* a bilayer of ZrSSe (Se-Zr-S from the bottom) on PtSe2 in AbC CbA stacking, sites lettered from the bottom, anions in capitals, strained to a common lattice: HSE06-D3(BJ) on r2SCAN+rVV10 geometries (remark: not checked against measurements) electrostatic potential step (vacuum above minus below) -61.3 mV